Pt7PdGeSi7 [Pm], neutral Pt vacancy (site 5 of 7), 32-atom cell, from the pure elements by DFT-PBE (remark: doubtful: it includes the strain energy of another functional's geometry) => E_f 1.35 eV
Cd4Se3S [P-43m] by Stillinger-Weber (force field) => average volume per atom 27.0 Å3/atom
ScInO3 [R3c], (11-20) surface, 10.8 Å film by DFT (LDA) (remark: doubtful: it includes the strain energy of another functional's geometry) => specific surface energy 1.61 J/m²
orthorhombic ordered W₀.₂₅Mo₀.₇₅S₂ [Pmm2, #25], Fe substituting for Mo (Fe_Mo) (site 3 of 3), on 1 of 6 sublattice sites by DFT-PBE => total spin magnetic moment of the cell 2 Bohr magnetons, largest single-site spin moment (m_max) 1.899 Bohr magnetons
delafossite CuInO2 [R-3m], (11-20) surface, 6.7 Å film by MACE-MPA-0+D3(BJ) (machine-learned potential) => specific surface energy 1.10 J/m²
hexagonal ordered Ge₀.₇₅Si₀.₂₅ [P6₃mc, #186], (101̄0) surface plane, H-capped slab of thickness 3.4 Å by DFT-HSE06 => calculated bandgap 2.54 eV
tetragonal ordered Sc₀.₅In₀.₂₅Ga₀.₂₅N [P4/mmm, #123], (110) surface plane, 9.0 Å thick film by DFT (LDA) => calculated bandgap 0.19 eV
galena (PbS) [Fm-3m], (110) surface, 6.4 Å film by DFT-PBE => specific surface energy 0.56 J/m²